Calculations on C15H13F (#9) with r2SCAN+rVV10 yield a hole mass (along b) of 13 m_e, a hole mass (at 3° from [10−1]) of 14 m_e and a hole mass (along [101]) of 48 m_e.
Calculations on IrK4O4 (#12) with r²SCAN yield a hole mass (at 2° from a) of 15 m_e and a hole mass (along b) of 25 m_e.